DFT results

compound & case & functional & remark & electron affinity [eV] \\
\hline
HfSnS4 & sheet & PBEsol+SOC & - & 6.25 \\
BiSbSe3 & sheet & GGA-PBEsol & - & 5.02 \\
MoSeTe & free-standing 2D crystal, in-plane ε_xx = ε_yy = -1.5% & rSCAN & doubtful & 4.87 \\
ordered MgI1.25Br0.75 & free-standing 2D crystal, in-plane ε_xx = ε_yy = +4.5% & GGA-PBE & - & 3.08 \\
MoTe2 (molybdenum(IV) telluride) & free-standing 2D crystal & GGA-PBEsol & - & 3.73 \\
InGaSSe & sheet & GGA-PBEsol & doubtful & 3.97 \\
ordered Cd0.25Mg0.75O & free-standing 2D crystal & WC & doubtful & 2.76 \\
Sn4Se4TeS3 & free-standing 2D crystal & HSE & - & 5.07 \\
HfSSe & free-standing 2D crystal & GGA-PBEsol & - & 5.74 \\
GeCrTe3 & free-standing 2D crystal, in-plane ε_xx = ε_yy = +3.6% & DFT-LDA & - & 4.93 \\
GeBiSbSe4 & sheet & GGA-PBE & - & 4.77 \\
Sb2S3 & sheet & PBE+D4 & - & 5.05 \\
ZrSnS4 & free-standing 2D crystal & GGA-PBE & - & 6.27 \\
GeS (germanium(II) sulfide) & free-standing 2D crystal, in-plane ε_xx = ε_yy = +2.4% & r²SCAN & - & 3.22 \\
ordered TiS1.5Se0.5 & free-standing 2D crystal & DFT-LDA & - & 6.08 \\
Sn3Se5Te & free-standing 2D crystal & GGA-PBEsol & doubtful & 5.19 \\
Sn2BiNbO6 & free-standing 2D crystal, in-plane ε_xx = ε_yy = +3.2% & HSE & - & 2.47 \\
ordered MoS1.5Se0.5 & free-standing 2D crystal & GGA-PBE & doubtful & 3.79 \\
Pb3Ge5S3Se5 & free-standing 2D crystal & optB88-vdW & doubtful & 4.38 \\
CdPbO2 & free-standing 2D crystal, in-plane ε_xx = ε_yy = +2% & PBE+D3 & - & 2.33 \\
InSbTe3 & sheet, +2% biaxial strain in its plane & GGA-PBE & doubtful & 4.57 \\
SnSSe & free-standing 2D crystal & r²SCAN & doubtful & 5.03 \\
GeTe (germanium monotelluride) & free-standing 2D crystal, in-plane ε_xx = ε_yy = -0.5% & HSE03 & - & 3.39 \\
WSeTe & free-standing 2D crystal & GGA-PBEsol & - & 3.44 \\